With DFT (r2SCAN), we obtain for Ga<sub>3</sub>Ge in P6<sub>3</sub>/mmc a N(E<sub>F</sub>) of 0.40 per eV per atom.

With DFT (r2SCAN), we obtain for ZnSc<sub>4</sub>N<sub>3</sub> in P6<sub>3</sub>/mmc a N(E<sub>F</sub>) of 0.38 per eV per atom.

With DFT (r2SCAN), we obtain for Mg<sub>5</sub>Rh<sub>2</sub>Ir in I4/mmm a N(E<sub>F</sub>) of 0.34 per eV per atom.

Calculations on Sc<sub>3</sub>Pd<sub>2</sub> in P4/mmm with DFT (r2SCAN) yield a N(E<sub>F</sub>) of 0.66 per eV per atom.

Calculations on Ba<sub>2</sub>Pd<sub>7</sub>Al<sub>12</sub> in P-6 with DFT (r2SCAN) yield a N(E<sub>F</sub>) of 0.44 per eV per atom.

With DFT (r2SCAN), we obtain for La<sub>16</sub>Mg<sub>3</sub>Ni<sub>4</sub>Al in R3m a N(E<sub>F</sub>) of 1.06 per eV per atom.

With DFT (r2SCAN), we obtain for Hf4NiRu3 in Pmmm a N(E<sub>F</sub>) of 0.29 per eV per atom.

Calculations on CePd3In2 in Pnma, No. 62 with DFT (r2SCAN) yield a N(E<sub>F</sub>) of 0.44 per eV per atom.

Calculations on La<sub>3</sub>Mg<sub>3</sub>PtIn<sub>2</sub> in P-62m with DFT (r2SCAN) yield a N(E<sub>F</sub>) of 0.97 per eV per atom.

With DFT (r2SCAN), we obtain for YIrC<sub>2</sub> in Amm2 a N(E<sub>F</sub>) of 0.23 per eV per atom.

Calculations on Y<sub>4</sub>P<sub>3</sub> in R-3m with r²SCAN+rVV10 yield a N(E<sub>F</sub>) of 0.29 per eV per atom.

With DFT (r2SCAN), we obtain for CeNi<sub>4</sub>PdH<sub>7</sub> in F-43m a N(E<sub>F</sub>) of 0.22 per eV per atom.